Calculated properties

NdSmAl2O6(02-21) slab in R32, No. 155 by r²SCAN => surface energy σ 1.70 J m-2